Calculated properties

[PBE] ordered Sn0.25Si0.75O2 (space group No. 65), V_O^× center (next to 3 Si), 24-atom supercell, referenced to the pure elements: E_f = 5.92 eV
[PET-OMAD-S (machine-learned potential)] ordered PtS0.8Se1.2 (space group No. 1), V_Pt^× center (site 4 of 5), 30-atom supercell, referenced to the pure elements (remark: doubtful: it includes the strain energy of another functional's geometry): E_f = 3.20 eV
[PBE] layered LiCoO2 (space group R-3m), neutral Co vacancy, 28-atom cell, from the pure elements (remark: doubtful): E_f = 2.32 eV
[MACE-MPA-0 (machine-learned potential)] L10 NiFe, Ni_Fe^× center, supercell size: 32 atoms, chemical potential limit: Fe-rich: E_f = 0.01 eV
[PBE] Ge4SnSiN8 (space group No. 1), V_N^× center (site 2 of 8), 28-atom supercell, referenced to the pure elements: E_f = 2.03 eV
[MACE-MPA-0 (machine-learned potential)] ordered Ge0.75Sn0.25 (space group No. 156), V_Sn^× center (site 2 of 2), supercell size: 32 atoms, chemical potential limit: Ge-rich: E_f = 0.18 eV
[PET-OMat-S (machine-learned potential)] ordered Cd0.75Zn0.25Te (space group No. 156), V_Zn^× center, 32-atom supercell, referenced to the pure elements: E_f = 2.01 eV
[PBE+D3(BJ)] NbS2Cl2 (space group No. 12), S_Cl^× center, 30-atom supercell, referenced to the pure elements: E_f = 1.59 eV
[SevenNet-l3i5+D3(BJ) (machine-learned potential)] elemental selenium (Se) (space group No. 152), V_Se^× center, (0001) biaxial strain ε = -1%, 27-atom cell, relative to the pure elements: E_f = 0.90 eV
[LDA] ordered W0.5Mo0.5Se2 (space group No. 12), W_Se^× center (site 4 of 4), 24-atom supercell, referenced to the pure elements (remark: doubtful: it includes the strain energy of another functional's geometry): E_f = 6.03 eV
[rVV10] MnBi2Se2Te2 (space group P1), neutral Mn-on-Bi antisite (site 2 of 2), 28-atom cell, from the pure elements: E_f = 0.60 eV
[PBE+D4] In2GaPAs2 (space group No. 156), V_P^× center, 24-atom supercell, referenced to the pure elements (remark: doubtful: it includes the strain energy of another functional's geometry): E_f = 2.14 eV
[PET-OMAD-S (machine-learned potential)] ordered Hf0.4Zr0.6N (space group No. 12), V_N^× center (site 3 of 3), 30-atom supercell, referenced to the pure elements: E_f = 3.25 eV
[r2SCAN+rVV10] ScGeBi3Te7 (space group No. 156), V_Bi^× center (site 2 of 3), 36-atom supercell, referenced to the pure elements (remark: doubtful): E_f = 2.23 eV
[PBEsol] TaWMo2 (space group No. 225), V_Mo^× center, 32-atom supercell, referenced to the pure elements (remark: doubtful): E_f = 3.71 eV
[PBEsol] GeSi5C5Sn (space group P3m1), neutral C vacancy (site 3 of 5), 36-atom cell, from the pure elements: E_f = 2.56 eV
[LDA] ScGa3O6 (space group Cm), neutral Ga vacancy (site 1 of 3), 30-atom cell, from the pure elements (remark: doubtful: it includes the strain energy of another functional's geometry): E_f = 9.31 eV
[PBE+D3(BJ)] SiSe2 (space group Ibam), neutral Si vacancy, 36-atom cell, Se-rich: E_f = 2.39 eV
[PBE] ordered Mg0.2Zn0.8O (space group No. 160), V_Zn^× center (site 1 of 4), 30-atom supercell, referenced to the pure elements: E_f = 5.31 eV
[PBEsol] FeIr3 (space group No. 221), V_Ir^× center, supercell size: 32 atoms, chemical potential limit: Fe-rich (remark: doubtful): E_f = 1.47 eV
[PBE] In2GaSbAs2 (space group P3m1), neutral In interstitial, 24-atom cell, from the pure elements (remark: doubtful): E_f = 1.75 eV
[MACE-MPA-0 (machine-learned potential)] ordered In0.25Ga0.75As (space group No. 115), V_Ga^× center (site 2 of 2), 32-atom supercell, referenced to the pure elements: E_f = 2.22 eV
[PET-OMat-S (machine-learned potential)] Al2NP (space group No. 156), P_Al^× center (4-fold site), 36-atom supercell, referenced to the pure elements: E_f = 1.59 eV
[LDA] SbNiO3 (space group No. 146), V_Sb^× center (site 2 of 2), 40-atom supercell, referenced to the pure elements (remark: doubtful: it includes the strain energy of another functional's geometry): E_f = 3.09 eV
[PBEsol] Sc4InN5 (space group R-3m), neutral N vacancy (site 2 of 3), 30-atom cell, from the pure elements (remark: doubtful): E_f = 1.95 eV
[MACE-MPA-0+D3(BJ) (machine-learned potential)] monoclinic lanthanum orthotantalate, V_O^× center (site 3 of 4), 24-atom supercell, referenced to the pure elements: E_f = 6.82 eV
[rSCAN] cubic rubidium trifluorocadmate, Cd_i^× center, 40-atom supercell, referenced to the pure elements (remark: doubtful: it includes the strain energy of another functional's geometry): E_f = 3.18 eV
[PBEsol] ordered GaAs0.25Sb0.75 (space group No. 38), As_Sb^× center (site 1 of 2), 32-atom supercell, referenced to the pure elements (remark: doubtful: it includes the strain energy of another functional's geometry): E_f = -0.22 eV
[PBE] lanthanum yttriate (LaYO3) (space group No. 11), V_O^× center (next to 3 La and 1 Y), 30-atom supercell, referenced to the pure elements (remark: doubtful: it includes the strain energy of another functional's geometry): E_f = 6.48 eV
[PBEsol] ordered AlSb0.75P0.25 (space group No. 215), V_Al^× center, 32-atom supercell, referenced to the pure elements: E_f = 2.29 eV
[PBE] cadmium(II) telluride (CdTe), V_Te^× center, supercell size: 32 atoms, chemical potential limit: Te-rich (remark: doubtful): E_f = 2.40 eV
[PBE] HfSnS4 (space group No. 74), Hf_Sn^× center, 24-atom supercell, referenced to the pure elements: E_f = -3.79 eV